Compound, Space group, Functional, Theoretical bandgap energy [eV], measured
CuAlSnSe4, "I-4, no. 82", HSE, 1.77, CuAlSnSe4 (tetragonal): band gap 1.9 eV
matlockite-type barium chloride fluoride, "P4/nmm, no. 129", HSE, 6.84, -
Ti3Sn2O10, "Cmm2, no. 35", HSE, 3.42, -
Cr2Nb2O11, R-3m, r²SCAN+U, 1.98, -